DFT results

Compound; Symmetry; Method; Remark; HfZrS2Se2–HfTiS2Se2 mixing energy (P2/m endmembers as reference) [meV per atom]
Hf2ZrTiS4Se4; C2/m; r2SCAN+D3(BJ); doubtful: the cell and its end members may not have kept one structure; 5.662